According to r²SCAN, Cu2RuO5 in P2_1 has a ρ of 6.01 g cm⁻³, a decomposition energy (negative if stable) of 65 meV atom⁻¹, a cohesion energy of 4.33 eV per atom and a total DOS at the Fermi energy of 0.30 per eV per atom.
According to r²SCAN, V3SnSb2 in P2_1/m has a ρ of 6.75 g cm⁻³, a decomposition energy (negative if stable) of 113 meV atom⁻¹, a cohesion energy of 3.84 eV per atom and a total DOS at the Fermi energy of 0.77 per eV per atom.
At the r2SCAN+U level, SrNiHf2O6 in P2_1/m shows a ρ of 7.69 g cm⁻³ and a decomposition energy (negative if stable) of 55 meV atom⁻¹.
At the r²SCAN level, CaFeN2 in Fdd2 shows a ρ of 4.16 g cm⁻³, a cohesion energy of 4.64 eV per atom and a total DOS at the Fermi energy of 0.25 per eV per atom.
At the r²SCAN level, CaCoCrWSe6 in P1 shows a ρ of 6.11 g cm⁻³, a decomposition energy (negative if stable) of 91 meV atom⁻¹, a cohesion energy of 4.20 eV per atom and a total DOS at the Fermi energy of 0.15 per eV per atom.
According to r²SCAN, BeThN2 in I-42d has a ρ of 9.30 g cm⁻³, a decomposition energy (negative if stable) of 454 meV atom⁻¹ and a cohesion energy of 5.96 eV per atom. As measured, BeThN2 (hexagonal) has a density of 9.464 g/cm³ (X-ray density).
At the r2SCAN+rVV10 level, AlMoO3(PO4) in R-3m shows a ρ of 3.57 g cm⁻³, a decomposition energy (negative if stable) of 193 meV atom⁻¹ and a cohesion energy of 5.70 eV per atom.
According to r²SCAN, In3C2 in Pmma has a ρ of 5.93 g cm⁻³, a cohesion energy of 4.44 eV per atom and a total DOS at the Fermi energy of 0.28 per eV per atom.
At the r2SCAN+U level, CaCrO3 in P4/mbm shows a ρ of 4.43 g cm⁻³ and a decomposition energy (negative if stable) of 67 meV atom⁻¹.
According to r²SCAN, Li7O2 in P2_1/m has a ρ of 1.17 g cm⁻³, a decomposition energy (negative if stable) of 14 meV atom⁻¹, a cohesion energy of 3.17 eV per atom and a total DOS at the Fermi energy of 0.16 per eV per atom.
At the r2SCAN+rVV10 level, Mg3BiAs2P in Pmmm shows a ρ of 5.02 g cm⁻³, a decomposition energy (negative if stable) of 162 meV atom⁻¹, a cohesion energy of 2.94 eV per atom and a total DOS at the Fermi energy of 0.24 per eV per atom.
According to r2SCAN+rVV10, Gd2SnO5 in R3m has a ρ of 7.96 g cm⁻³, a decomposition energy (negative if stable) of 23 meV atom⁻¹ and a cohesion energy of 6.42 eV per atom.
At the r²SCAN level, SnP2S6 in R3 shows a ρ of 2.87 g cm⁻³, a decomposition energy (negative if stable) of -39 meV atom⁻¹ and a cohesion energy of 3.45 eV per atom.
According to r²SCAN, MgZr(SO4)3 in R3c has a ρ of 2.70 g cm⁻³, a decomposition energy (negative if stable) of -25 meV atom⁻¹ and a cohesion energy of 5.06 eV per atom.
According to r²SCAN, MnFeAl in I4mm has a ρ of 5.74 g cm⁻³, a cohesion energy of 3.97 eV per atom and a total DOS at the Fermi energy of 1.086 per eV per atom.
At the r²SCAN level, HoFeC2 in Amm2 shows a ρ of 8.41 g cm⁻³, a decomposition energy (negative if stable) of 25 meV atom⁻¹ and a total DOS at the Fermi energy of 0.38 per eV per atom.
At the r2SCAN+U+rVV10 level, Mn2SnSiO6 in Pm shows a ρ of 4.97 g cm⁻³ and a decomposition energy (negative if stable) of 48 meV atom⁻¹.
According to r2SCAN+rVV10, LaCu(CO3)2 in P2_1 (nonmagnetic calculation) has a ρ of 4.28 g cm⁻³ and a cohesion energy of 6.07 eV per atom.
According to r²SCAN, LuFe4P2 in P4_2/mnm (nonmagnetic calculation) has a ρ of 9.09 g cm⁻³, a cohesion energy of 4.67 eV per atom and a total DOS at the Fermi energy of 1.202 per eV per atom.
At the r²SCAN level, RbN in P4/nmm shows a ρ of 2.22 g cm⁻³, a decomposition energy (negative if stable) of 15 meV atom⁻¹, a cohesion energy of 2.90 eV per atom and a total DOS at the Fermi energy of 0.72 per eV per atom.
According to r2SCAN+rVV10, ErY3Cu4Ge4 in P-3m1 has a ρ of 7.19 g cm⁻³, a decomposition energy (negative if stable) of 26 meV atom⁻¹ and a total DOS at the Fermi energy of 0.39 per eV per atom.
According to r²SCAN, ThMn2Ni3 in Cmmm has a ρ of 9.41 g cm⁻³, a decomposition energy (negative if stable) of 25 meV atom⁻¹, a cohesion energy of 4.69 eV per atom and a total DOS at the Fermi energy of 0.55 per eV per atom.
At the r2SCAN+rVV10 level, CuGaP in P63/mmc shows a ρ of 6.04 g cm⁻³, a decomposition energy (negative if stable) of 323 meV atom⁻¹, a cohesion energy of 3.59 eV per atom and a total DOS at the Fermi energy of 0.31 per eV per atom.
According to r²SCAN, MnPd4AlB2 in P-3m1 has a ρ of 8.22 g cm⁻³, a decomposition energy (negative if stable) of 342 meV atom⁻¹, a cohesion energy of 4.64 eV per atom and a total DOS at the Fermi energy of 0.30 per eV per atom.